Computed values

1. Cd₃Mg₂S₄Se (Imm2, no. 44), +1.5% (001) biaxial strain: r²SCAN-L volume 25.1 Å³/atom
2. CuBiSeO (P4/nmm, no. 129), +1.5% (001) biaxial strain: DFT (r2SCAN) energy relative to the unstrained cell 3.464 meV/atom, mean in-plane stress, positive in tension 2.088 GPa
3. ZnScInSSe3 (P1): r²SCANh calculated band gap 2.93 eV
4. InScS₂ (R3̄m, no. 166): WC (remark: doubtful: the gap is so narrow that the bands may be inverted) mean electron mass 0.97 m_e
5. TaLi₃S₃Te (R3m, no. 160): SevenNet-0 (machine-learned potential) (remark: without LO-TO splitting) top optical phonon 426 cm-1
6. ZrHfMo (P3m1): DFT (LDA) (remark: doubtful) mean Fermi velocity 3.261 10⁵ m/s
7. Al₄TeSeS₂ (R3m, no. 160), under 4 GPa: DD-r²SCANH calculated band gap 1.18 eV
8. Mo₂ZrS₈ (C2/m, no. 12): r²SCAN+D3(BJ) (remark: without LO-TO splitting) top optical phonon 491 cm-1
9. GaInCd₃MgCa₆ (I4mm, no. 107): SevenNet-l3i5 (machine-learned potential) bulk modulus 31 GPa
10. VF₂Cl₂ (P2/c, no. 13), under 4.5 GPa: optB86b-vdW net moment 0.20 μB/atom
11. KCs₃Se₂ (P4̄m2, no. 115), same cell size and shape as Cs₃KS₂: DFT (r2SCAN) calculated smallest direct gap 2.351 eV
12. Zn₂SrCs₂S₄ (C2/m, no. 12): DFT-PBEsol volume 27.0 Å³/atom
13. AlAg₃Sr₂ (Cm, no. 8): hybrid DFT (HSE06) density of states within about 0.2 eV of the Fermi level 0.503 states/eV per atom
14. NiTiSi₄ (P4/mmm, no. 123), -0.8% (100) biaxial strain: DFT-PBEsol density of states within about 0.2 eV of the Fermi level 0.358 states/eV per atom, Drude plasma energy (mean over directions) 4.116 eV, resistivity times mean free path, ρλ (mean over directions) 15.35 10⁻¹⁶ Ω m², energy relative to the unstrained cell 1.619 meV/atom, mean in-plane stress, positive in tension -2.276 GPa
15. Be₂RaAsP (Cmcm, no. 63): hybrid DFT (HSE06) highest zone-centre vibration of the computed cell 559.4 cm⁻¹, energy of mixing from RaBe2P2 and RaBe2As2 in the I4/mmm structure 1.327 meV/atom
16. Cu3Sn2S2 (R-3m): hybrid DFT (HSE06) calculated band gap 0.00 eV
17. Ga₂Ir₂YMg (P3̄m1, no. 164), -2% (0001) biaxial strain: DFT (r2SCAN) density of states within about 0.2 eV of the Fermi level 0.276 states/eV per atom, energy relative to the unstrained cell 14.84 meV/atom, mean in-plane stress, positive in tension -6.881 GPa
18. K2CdSnS4 (I-4), at 0.5 GPa: DFT (r2SCAN) static permittivity 10.7
19. AlTi₃C (Pm3̄m, no. 221), +2.4% (001) biaxial strain: PET-MAD-S 1.6 (machine-learned potential) (remark: without LO-TO splitting) top optical phonon 706 cm-1
20. NaBaAs (F-43m): MS2 volume 34.6 Å³/atom
21. AlIr₂VY (I4̄m2, no. 119): hybrid DFT (HSE06) volume 17.7 Å³/atom
22. CrB-type NbB (Cmcm, no. 63), -1.6% (001) biaxial strain: hybrid DFT (HSE06) density of states within about 0.2 eV of the Fermi level 0.191 states/eV per atom, mean Fermi velocity 6.732 10⁵ m/s, energy relative to the unstrained cell 11.83 meV/atom, mean in-plane stress, positive in tension -10.75 GPa
23. Al₂MgSeS₃ (Cm, no. 8): r²SCAN+D3(BJ)-ATM (remark: doubtful) hole mass (harmonic mean over directions) 0.909 m_e
24. InGeCrF₆ (P3, no. 143): rVV10 shear modulus (Hill average) 12.33 GPa, Young's modulus (Hill average) 31.08 GPa, elastic constant C11 63.07 GPa, elastic constant C12 32.54 GPa, elastic constant C13 14.10 GPa, elastic constant C33 14.24 GPa